1. GaN, arsenic–lithium complex (AsN–LiGa), lowest-energy structure taken separately for each charge: HSEsol (remark: not checked against measurements) relaxation volume (charge -1, Fermi level at the valence band top) 13.1 Å³, relaxation volume (charge -1, Fermi level at the conduction band bottom) 7.2 Å³, slope of the formation energy with tensile biaxial strain in the (001) plane (charge -1, Fermi level at the valence band top) -340 meV/%, slope of the formation energy with tensile strain under uniaxial stress along [100] (charge -1, Fermi level at the valence band top) -114 meV/%
2. gas-phase oxidative addition Ru(C2H5)Cp(CO) + CH3OH → RuH(C2H5)(CH3O)Cp(CO): ωB97X-D3(BJ) (remark: a species has a lower, rearranged form; the path may end in a higher isomer of the product) O-H distance (broken bond, in the product) 3.27 Å, O-H Mayer bond order (broken bond, in the product) 0.00
3. m-ZrO2, aluminum–tantalum complex (AlZr–TaZr), charge 0, atom: Ta with 7 O at 1.94 to 2.29 Å, part of the defect: r2SCAN ΔSCF (remark: such values missed their lab check, which had only other elements; the frozen core may make Ta's shifts 10 to 20% too large) core-level Ta 4f binding-energy shift (relative to Ta on Zr's site at charge +1) -0.40 eV, initial-state part of the Ta 4f shift (relative to Ta on Zr's site at charge +1) -0.41 eV, final-state (screening) part of the Ta 4f shift (relative to Ta on Zr's site at charge +1) 0.01 eV
4. CF3C(O)CC(CF)O(ads) → CF3C(O)CCO(ads) + CF(ads) on Rh(100): r2SCAN+rVV10//rev-vdW-DF2 (remark: the same calculation in rev-vdW-DF2 missed its lab check) activation barrier from the adsorbed reactant 0.91 eV
5. amorphous-phase Ga2O3, Ga atom (with a share of the trapped electrons; neighbours O at 1.90, 1.91, 1.93 and 2.21 Å; nearest metal Ga at 2.48 Å; 1.76 Å from the defect) at an O vacancy with one H 2.6 Å away (charge -1; as H on metal; the missing O was bonded to 4 Ga; the metals nearest to the vacant site are Ga at 1.5 Å, Ga at 1.8 Å, Ga at 2.3 Å, Ga at 2.3 Å and Ga at 3.3 Å): DFT (r2SCAN) (remark: not checked against measurements; a learned potential made the glass; metals trap two of the electrons; without the cell's charged background, about 0.2 eV higher per unit of positive charge; with the core hole its sign may differ) initial-state Ga 1s binding-energy shift (relative to its element's mean in the defect-free film) -0.25 eV, initial-state Ga 1s binding-energy shift (relative to the same atom without the defect) -0.18 eV
6. isolated Nb(ads) at step B (triangular microfacet) of Ru(0001): transition-state theory on RPBE with PBEsol's prefactor (remark: the same calculation in r2SCAN+rVV10 missed its lab check on barriers) rate per path of hopping on the terrace (25 °C) 40000 s⁻¹, rate per path of hopping on the terrace (100 °C) 1.5e+06 s⁻¹, rate per path of hopping on the terrace (250 °C) 9.8e+07 s⁻¹, rate per path of hopping on the terrace (400 °C) 9.7e+08 s⁻¹
7. single Pt adatom on single-layer WSe2 with its in-plane lattice constant expanded by 3% in both directions: DFT-PBEsol (remark: the same calculation in r2SCAN+rVV10 missed its lab check on metal adatoms) adsorption energy from the free atom (negative if bound) -3.444 eV
8. bixbyite-phase In2O3(111) after hydroxylation, with 3.4 OH/nm² in bridging positions, C atom (in C8H24N4Ta; bonded to 3 H and N; one of 8 alike) of the adsorbed product of the step O-H* + Ta(NMe2)5 → O-Ta(NMe2)4* + HNMe2, surface coverage 0.56 nm⁻²: r2SCAN on r2SCAN+rVV10 geometries (remark: the product may have lower forms) Bader charge of C (ground state) 0.37 e, Bader charge of C (with the core hole, counting its charge) -0.75 e, adsorbate's gain of Bader electrons with the core hole (which overstates the charge transfer) 0.14, range of the initial-state C 1s shifts over the like atoms (highest less lowest) 0.87 eV
9. solution-phase reaction H2O2 + Zn(OH)(TeH)(H2O)2 → H2O + Zn(OH)(OTeH)(H2O)2 (solvent: water), undissociated species, c = 1 mol/L, pure H2O as implicit solvent only: PBE0-D3(BJ)/SMD//B3LYP-D4 (remark: checked against only a few measurements) Gibbs energy of reaction at 25 °C -176.0 kJ/mol
10. a shorted capacitor of wurtzite Al0.67Sc0.33N (0001) between W(110) electrodes, 8 cation planes thick, ordered alloy with zigzag chains of the rarer cation, bcc W strained to fit the film, abrupt single-domain model, with 2/3 N added for each outermost cation at its top interface, polarized toward the top interface: r2SCAN+rVV10 (remark: not checked against measurements) out-of-plane polarization in the film's middle as a share of the bulk's 105 %
11. bare buckled-dimer Si(100)-p(2×2) surface, band of the symmetric C-H stretch of CH3 bonded to N (5 modes per cell) at the reacting site after the step HfCp(NMe2)3 → Hf(C5H5)(NMe2)2* + NMe2*, computational cell 1.2 nm² in area: DFT-PBEsol (remark: the product may have lower forms) mean length of the stretching bonds 1.110 Å
12. corundum (Al2O3), carbon–zinc complex (CAl–ZnAl), charge +2, spin 1, about C1 symmetry, nucleus: Zn with 5 O at 1.92 to 2.12 Å, part of the defect, 1.96 Å from the atom with the most spin: hybrid DFT (HSE06) (remark: the isotropic part lacks core polarization) principal ⁶⁷Zn hyperfine value (smallest in size) -5.31 MHz, principal ⁶⁷Zn hyperfine value (middle in size) -9.91 MHz, principal ⁶⁷Zn hyperfine value (largest in size) -11.0 MHz
13. α-cristobalite SiO2(101) with 4.9 single silanols per nm², reaction O-H* + TiCp(NMe2)3 → O-Ti(C5H5)(NMe2)2* + HNMe2 (first ligand exchange), 1.63 nm² cell: HSE06-D3(BJ)//r2SCAN+rVV10 (remark: not checked against measurements; includes a rearrangement after desorption) desorption energy of the gaseous product -0.38 eV
14. gaseous BCl3(OH2), name: aquatrichloroboron: binary-encounter-Bethe (BEB) theory on G0W0 levels//ωB97X-D3(BJ) (remark: this method missed its lab check) peak total electron-impact ionization cross section 14.6 Å²
15. monoclinic HfO2 (P21/c), Sr on Hf's site next to interstitial H, in its lowest form at each charge: DD-r2SCAN (remark: not checked against measurements) lowest principal value of the elastic dipole (positive if it expands the crystal) (charge -1, Fermi level at the valence band top) 12.2 eV, middle principal value of the elastic dipole (positive if it expands the crystal) (charge -1, Fermi level at the valence band top) 19.2 eV, highest principal value of the elastic dipole (positive if it expands the crystal) (charge -1, Fermi level at the valence band top) 27.1 eV
16. non-crystalline In–Ga–Zn oxide with [In]:[Ga]:[Zn] = 3:2:1, Ga atom (bonded to 4 O; 3.42 Å from the defect) at an O vacancy (charge 0; the missing O was bonded to 3 In; nearest metals In at 1.9 Å, In at 1.9 Å, In at 2.5 Å, In at 3.0 Å and Ga at 3.4 Å): LAK on r2SCAN geometries (remark: such values missed their lab check; a learned potential made the glass) quadrupole coupling C_Q of ⁷¹Ga 16.7 MHz